Calculated properties

crystal	space group	system	theory	remark	result
OH-terminated amorphous HfO2 (6.7 OH nm⁻²)	-	F atom (bonded to 2 Hf of the surface) of reacted XeF2 (split into Xe (with no bond to the surface) and 2 × F (on Hf)), adsorption density 0.84 nm⁻²	HSE06 ΔSCF on r²SCAN+rVV10 geometries	not checked against measurements; one small patch, and a learned potential made the glass; other products may be lower	core-level F 1s binding-energy shift (relative to F bonded to Xe in gaseous XeF2) -2.33 eV
pristine tungsten (110) substrate	-	F atom (bonded to 2 W of the surface) of reacted SiF4 (split into F3Si (on W) and F (on W)), adsorption density 0.88 nm⁻²	RPBE ΔSCF on r²SCAN+rVV10 geometries	not checked against measurements; other products may be lower	core-level F 1s binding-energy shift (relative to F bonded to Si in gaseous SiF4, after adding the adsorbate-free surface's work function) -5.45 eV
bare AlN(10-10)	-	F atom (in F3S; bonded to S; one of 3 alike) of reacted SF6 (split into F3S (on N) and 3 × F (on Al)), coverage 1.08 per nm²	HSE06 ΔSCF on r²SCAN+rVV10 geometries	not checked against measurements; other products may be lower; less sure, as electrons probably drifted into a level that the hole pulls down	core-level F 1s binding-energy shift (relative to F bonded to S in gaseous SF6) -0.55 eV
bixbyite In2O3	Ia-3	F on O's site next to a vacancy of In, charge -2, on the In site with 6 O at 2.18 Å, atom: F with 3 In at 2.15 to 2.35 Å and 2 O at 2.71 Å, part of the defect	r²SCAN ΔSCF	such values missed their lab check, which had only other elements	core-level F 1s binding-energy shift (relative to F on O's site at charge +1) -1.55 eV; initial-state part of the F 1s shift (relative to F on O's site at charge +1) -1.67 eV; final-state (screening) part of the F 1s shift (relative to F on O's site at charge +1) 0.12 eV
hydroxyl-terminated wurtzite ZnO(0001) with bridging OH at a surface density of 5.6 nm⁻²	-	F atom (in F5W; bonded to W; one of 4 alike) of the adsorbed product of the step O-H* + WF6 → O-WF5* + HF, adsorption density 0.92 nm⁻²	HSE06 ΔSCF on r²SCAN+rVV10 geometries	not checked against measurements; the slab has an unscreened polarization field; the product may have lower forms; less sure, as electrons probably drifted into a level that the hole pulls down	core-level F 1s binding-energy shift (relative to F bonded to W in gaseous WF6) -6.13 eV
bare Mo(110)	-	F atom (in F5W; bonded to W, and to Mo of the surface; one of 4 alike) of the adsorbed product of the step WF6 → WF5* + F*, coverage 0.89 per nm²	r²SCAN ΔSCF on r²SCAN+rVV10 geometries	not checked against measurements; the product may have lower forms	core-level F 1s binding-energy shift (relative to F bonded to W in gaseous WF6, after adding the adsorbate-free surface's work function) -4.09 eV; initial-state part of the F 1s shift (relative to F bonded to W in gaseous WF6, after adding the adsorbate-free surface's work function) -1.11 eV; final-state (screening) part of the F 1s shift (relative to F bonded to W in gaseous WF6, after adding the adsorbate-free surface's work function) -2.98 eV
TiSi2(001) (Strukturbericht C54, clean surface)	-	F atom (in F4W; bonded to W, and to Ti of the surface; one of 2 alike) of reacted WF6 (split into F4W (on Si and Ti), F (on Si and Ti) and F (on Ti)), adsorption density 0.64 nm⁻²	PBEsol ΔSCF on r²SCAN+rVV10 geometries	not checked against measurements; the thin slab distorts; the surface is metastable, as it has a lower form; other products may be lower	core-level F 1s binding-energy shift (relative to F bonded to W in gaseous WF6, after adding the adsorbate-free surface's work function) -4.14 eV
pristine rhodium (111) substrate	-	F atom (bonded to C; F-C 1.38 Å; one of 2 alike) of intact adsorbed hexafluorobutadiene, adsorption density 1.01 nm⁻²	r²SCAN ΔSCF on r²SCAN+rVV10 geometries	not checked against measurements	core-level F 1s binding-energy shift (relative to F bonded to C in gaseous C4F6, 1.35 Å from its heavy neighbour, after adding the adsorbate-free surface's work function) -3.96 eV; initial-state part of the F 1s shift (relative to F bonded to C in gaseous C4F6, 1.35 Å from its heavy neighbour, after adding the adsorbate-free surface's work function) -0.98 eV; final-state (screening) part of the F 1s shift (relative to F bonded to C in gaseous C4F6, 1.35 Å from its heavy neighbour, after adding the adsorbate-free surface's work function) -2.98 eV
clean NiSi(010) slab (Miller indices referred to the Pnma cell with b shortest)	-	F atom (bonded to Si of the surface; one of 2 alike) of reacted F2 (split into 2 × F (on Si)), adsorption density 0.89 nm⁻²	RPBE ΔSCF on r²SCAN+rVV10 geometries	not checked against measurements; the thin slab distorts; the surface is metastable, as it has a lower form; other products may be lower	core-level F 1s binding-energy shift (relative to F bonded to F in gaseous F2, after adding the adsorbate-free surface's work function) -7.19 eV
NH2- and NH-covered beta-phase Si3N4(0001) (6.0 and 6.0 per nm², respectively)	-	F atom (bonded to Si of the surface; accepting an H bond from N) of reacted XeF2 (split into Xe (with no bond to the surface), F (with no bond to the surface) and F (on Si)), adsorption density 0.67 nm⁻²	PBEsol ΔSCF on r²SCAN+rVV10 geometries	not checked against measurements; other products may be lower	core-level F 1s binding-energy shift (relative to F bonded to Xe in gaseous XeF2) -1.84 eV
bare Ir(111)	-	F atom (bonded to C; one of 6 alike) of intact adsorbed hexafluorobutadiene, coverage 0.98 per nm²	RPBE ΔSCF on r²SCAN+rVV10 geometries	not checked against measurements	core-level F 1s binding-energy shift (relative to F bonded to C in gaseous C4F6, 1.31 Å from its heavy neighbour, after adding the adsorbate-free surface's work function) -4.00 eV
wurtzite GaN	P63mc	interstitial F next to interstitial F, charge -2, atom: F with 5 Ga at 1.91 to 2.45 Å, 4 N at 2.42 to 2.46 Å and 1 F at 2.46 Å, part of the defect	r²SCAN ΔSCF	such values missed their lab check, which had only other elements	core-level F 1s binding-energy shift (relative to F on N's site at charge +2) -3.83 eV; initial-state part of the F 1s shift (relative to F on N's site at charge +2) -4.33 eV; final-state (screening) part of the F 1s shift (relative to F on N's site at charge +2) 0.50 eV
amorphous Al2O3 with 7.2 OH per nm²	-	F atom (in a molecule with no bond to the surface; bonded to S; F-S 1.57 Å) of intact adsorbed SF4, coverage 0.90 per nm²	r²SCAN ΔSCF on r²SCAN+rVV10 geometries	not checked against measurements; one small patch, and a learned potential made the glass; the surface is metastable, as it has a lower form; partly dissociated, with a bond stretched by over 18%; at best metastable, as a reacted form is lower; less sure, as electrons probably drifted into a level that the hole pulls down	core-level F 1s binding-energy shift (relative to F bonded to S in gaseous SF4, 1.66 Å from its heavy neighbour) 1.20 eV; final-state (screening) part of the F 1s shift (relative to F bonded to S in gaseous SF4, 1.66 Å from its heavy neighbour) -1.17 eV
H:Si0.5Ge0.5(100)-(2×1) with both atoms of every dimer singly H-terminated	-	F atom (in F4S, which has no bond to the surface; bonded to S; F-S 1.69 Å; one of 2 alike) of reacted SF6 (split into F4S (with no bond to the surface) and 2 × F (on Si)), adsorption density 0.82 nm⁻²	PBEsol ΔSCF on r²SCAN+rVV10 geometries	not checked against measurements; one random arrangement of the alloy; other products may be lower; less sure, as electrons probably drifted into a level that the hole pulls down	core-level F 1s binding-energy shift (relative to F bonded to S in gaseous SF6) -4.24 eV
rutile SnO2	#136	nearest-neighbor F_O–V_Sn pair, charge -3, atom: F with 2 Sn at 2.04 to 2.08 Å, part of the defect	r²SCAN ΔSCF	such values missed their lab check, which had only other elements	core-level F 1s binding-energy shift (relative to F on O's site at charge +1) -2.27 eV; initial-state part of the F 1s shift (relative to F on O's site at charge +1) -2.49 eV; final-state (screening) part of the F 1s shift (relative to F on O's site at charge +1) 0.22 eV
α-cristobalite SiO2(101) surface with 4.9 single silanol groups per nm²	-	F atom (bonded to Ta; F-Ta 1.87 Å; one of 4 alike) of intact adsorbed TaF5, adsorption density 0.61 nm⁻²	PBEsol ΔSCF on r²SCAN+rVV10 geometries	not checked against measurements	core-level F 1s binding-energy shift (relative to F bonded to Ta in gaseous TaF5, 1.88 Å from its heavy neighbour) -1.01 eV
pristine ruthenium (0001) substrate	-	F atom (bonded to W, and to Ru of the surface; F-W 1.99 Å, F-surface Ru 2.25 Å; one of 3 alike) of intact adsorbed WF6, adsorption density 0.99 nm⁻²	PBEsol ΔSCF on r²SCAN+rVV10 geometries	not checked against measurements	core-level F 1s binding-energy shift (relative to F bonded to W in gaseous WF6, after adding the adsorbate-free surface's work function) -4.02 eV
Si(100)-2×1 surface saturated with H–Si–Si–OH dimers, all oriented the same way within a row	-	F atom (bonded to Si of the surface; one of 2 alike) of reacted SF6 (split into F4S (with no bond to the surface) and 2 × F (on Si)), adsorption density 0.85 nm⁻²	PBEsol ΔSCF on r²SCAN+rVV10 geometries	not checked against measurements; other products may be lower	core-level F 1s binding-energy shift (relative to F bonded to S in gaseous SF6) -4.71 eV
bare cubic TaN(100), distorted	-	F atom (bonded to Ta of the surface; one of 2 alike) of reacted XeF2 (split into Xe (on Ta) and 2 × F (on Ta)), coverage 0.65 per nm²	RPBE ΔSCF on r²SCAN+rVV10 geometries	not checked against measurements; the thin slab distorts; the surface is metastable, as it has a lower form; the slab is probably too thin, so it may be 0.4 eV off; other products may be lower	core-level F 1s binding-energy shift (relative to F bonded to Xe in gaseous XeF2, after adding the adsorbate-free surface's work function) -3.82 eV
TiN(100) (clean surface)	-	F atom (bonded to Ti of the surface) of the adsorbed product of the step MoF6 → MoF5* + F*, adsorption density 0.86 nm⁻²	PBEsol ΔSCF on r²SCAN+rVV10 geometries	not checked against measurements; the program warned about the relaxation's electronic state; may be in another magnetic state; the product may have lower forms	core-level F 1s binding-energy shift (relative to F bonded to Mo in gaseous MoF6, after adding the adsorbate-free surface's work function) -6.59 eV
pristine copper (111) substrate	-	F atom (bonded to 3 Cu of the surface; one of 2 alike) of reacted F2 (split into 2 × F (on Cu)), adsorption density 1.14 nm⁻²	PBEsol ΔSCF on r²SCAN+rVV10 geometries	not checked against measurements; other products may be lower	core-level F 1s binding-energy shift (relative to F bonded to F in gaseous F2, after adding the adsorbate-free surface's work function) -8.80 eV
bare CoSi2(111), ending in a Si-Co-Si trilayer	-	F atom (bonded to Si of the surface; one of 2 alike) of reacted MoF6 (split into F4Mo (on Co and Si) and 2 × F (on Si)), coverage 0.91 per nm²	RPBE ΔSCF on r²SCAN+rVV10 geometries	not checked against measurements; other products may be lower	core-level F 1s binding-energy shift (relative to F bonded to Mo in gaseous MoF6, after adding the adsorbate-free surface's work function) -3.15 eV
monoclinic ZrO2	-	nearest-neighbor Ge_Zr–F_i pair, charge -1, on the O site with 3 Zr at 2.05 to 2.16 Å, atom: F with 3 Zr at 2.17 to 2.45 Å, 7 O at 2.39 to 2.77 Å and 1 Ge at 2.71 Å, part of the defect	HSE06 ΔSCF on r²SCAN geometries	such values missed their lab check, which had only other elements	core-level F 1s binding-energy shift (relative to F on O's site at charge +1) -1.72 eV
Ge	-	nearest-neighbor Si_Ge–F_i pair, at the measured lattice, charge +1, atom: F with 1 Si at 1.69 Å and 1 Ge at 1.99 Å, part of the defect	r²SCAN ΔSCF	such values missed their lab check, which had only other elements; one k-point can split like atoms by about 0.3 eV	core-level F 1s binding-energy shift (relative to interstitial F at charge -1) 4.85 eV; initial-state part of the F 1s shift (relative to interstitial F at charge -1) 4.12 eV; final-state (screening) part of the F 1s shift (relative to interstitial F at charge -1) 0.73 eV